First-principles data

Task: estimate the r2SCAN+rVV10 result for a cluster of 3 rhodium atoms on hydroxylated monoclinic HfO2(-111) with terminal and bridging OH densities of 2.3 and 2.3 per nm² (lowest-lying isomer found, unreacted with the support) (remark: this method missed its lab check; rests on an intact structure that is metastable against reacting with the surface).
Answer: energy per atom relative to the bulk metal 2.54 eV and Eb/n relative to isolated gas-phase atoms (positive = bound) 3.25 eV

Q: What does DFT-PBEsol give for Re_3 on Si(100)-(2×1) fully terminated by H at one H per dimer atom (lowest energy found, reactions with the surface allowed) (remark: the same calculation in r2SCAN+rVV10 missed its lab check; may include a change of the surface itself; an atom lies within the surface; it reacts with the surface, and a lower structure may well be missing)?
A: The energy per atom relative to the bulk metal is 2.03 eV and the Eb/n relative to isolated gas-phase atoms (positive = bound) is 6.76 eV.

Task: estimate the RPBE result for Zn_4 on Ru(0001) with 1 ML of H in fcc hollows (lowest-lying isomer found, unreacted with the support) (remark: the same calculation in r2SCAN+rVV10 missed its lab check; a larger cell may hold a lower, longer shape).
Answer: energy per atom relative to the bulk metal 0.46 eV, Eb/n relative to isolated gas-phase atoms (positive = bound) 0.29 eV and E_2 + E_2 − EN (adsorbed clusters, N the total number of atoms) 0.39 eV

Q: What does r2SCAN+rVV10 give for Co_2 on Ge(100)-(2×1) fully terminated by H at one H per dimer atom (lowest energy found, reactions with the surface allowed) (remark: this method missed its lab check; it reacts with the surface, and a lower structure may well be missing; the reference is hcp Co, though this method puts fcc lower)?
A: The energy per atom relative to the bulk metal is 1.71 eV.